Computed values

crystal & space group & method & result \\
\hline
Na2UHf2Se6 & C2/m & r2SCAN+rVV10 & site moments (U) 2.46 μB; site moments (Hf) 0.16 μB \\
CsTiVF6 & Imma & r2SCAN+U & site moments (Ti) 0.75 μB; site moments (V) 2.23 μB \\
Sc4Fe7Ge6 & Im-3m & r2SCAN & site moments (Sc) -0.24 μB; site moments (Ge) -0.04 μB \\
Ga2UCl6 & P21/c & r2SCAN+U & site moments (U) 1.87 μB \\
Ba6AuN3 & P21/m & r2SCAN+rVV10 & site moments (Au) 0.04 μB \\
MnZrTe4 & P2/m & r2SCAN+rVV10 & site moments (Mn) 3.75 μB; site moments (Zr) 0.05 μB \\
Y2UAs3 & I4/mmm & r2SCAN & site moments (U) 2.32 μB \\
AgFeF5 & C2/c & r2SCAN+U & site moments (Ag) -0.54 μB; site moments (Fe) 4.01 μB \\
Tl3CeF6 & P21/c & r2SCAN+U & site moments (Ce) 0.93 μB \\
MnFe6Ge & P-6m2 & r2SCAN & site moments (Mn) -3.90 μB; site moments (Ge) -0.16 μB \\
Ag2CoCl4 & I-42m & r2SCAN+U+rVV10 & site moments (Co) 2.60 μB; site moments (Cl) 0.05 μB \\
NbCo4Ga & F-43m & r2SCAN & site moments (Nb) -0.44 μB; site moments (Co) 1.73 μB; site moments (Ga) 0.04 μB \\
K2NpO2Cl4 & C2/m & r2SCAN+rVV10 & site moments (Np) 0.81 μB; site moments (O) -0.04 μB \\
Ni14GaAs & P4/mmm & r2SCAN & site moments (Ga) -0.03 μB \\
CaMg2Co9 & R-3m & r2SCAN & site moments (Ca) -0.13 μB; site moments (Mg) -0.11 μB \\
MnRuSb6 & C2/m & r2SCAN+rVV10 & site moments (Mn) 3.40 μB; site moments (Ru) -0.10 μB \\
C4H4CuO6 & P21212 & r2SCAN+rVV10 & site moments (Cu) 0.70 μB \\
Rb5Hg2F12 & C2/m & r2SCAN & site moments (Hg) 0.15 μB \\
TaFeRuPt & Pmmm & r2SCAN & site moments (Ta) -0.28 μB; site moments (Fe) 2.84 μB; site moments (Ru) 0.33 μB; site moments (Pt) 0.08 μB \\
Sr4CuFe3O12 & Im-3m & r2SCAN+U & site moments (Cu) -0.82 μB; site moments (Fe) 3.24 μB \\
AgCrPuO6 & P-31c & r2SCAN & site moments (Ag) -0.26 μB; site moments (Cr) 1.81 μB; site moments (Pu) 1.69 μB; site moments (O) -0.16 μB \\
Rb3Ag2CoF9 & C2/m & r2SCAN+U & site moments (Ag) -0.25 μB; site moments (Co) 3.07 μB \\
Co2Ni6Pt & C2/m & r2SCAN & site moments (Co) 2.01 μB; site moments (Pt) 0.36 μB \\
Sc8RuGa2 & C2/m & r2SCAN & site moments (Ru) -0.04 μB; site moments (Ga) -0.07 μB \\